monoclinic HfO$_2$, defect pair of a substitutional Nb impurity at the Hf site and a substitutional N impurity at the O site, charge -1, spin 1/2, on the O site with 4 Hf at a mean 2.20 Å, about C1 symmetry, nucleus: Hf with 6 O at 2.06 to 2.25 Å and 1 N at 2.12 Å, 3.34 Å from the atom with the most spin, mean of 2 alike; r²SCAN on HSE06 geometries (remark: hardly checked against measurements for such a metal; the isotropic part lacks core polarization); isotropic ¹⁷⁷Hf hyperfine coupling a 18.0 MHz; axial ¹⁷⁷Hf hyperfine coupling b (A∥ = a + 2b) -0.41 MHz